Ag$_2$F$_4$MnO [Cmcm, No. 63] | PBE+U | maximum atom-resolved spin moment: 4.530 μB